DFT results

diamond cubic elemental silicon [Fd$\bar{3}$m], Si–Sn defect pair (Si$_{\mathrm{i}}$–Sn$_{\mathrm{Si}}$), charge +1, spin 1/2, about Cs symmetry, nucleus: Si with 3 Si at 2.33 to 2.34 Å and 1 Sn at 2.53 Å, 4.7 Å from the atom with the most spin by r²SCAN on HSE06 geometries (remark: this charge is never the stable one) → Voronoi spin population of the atom 0.019 electrons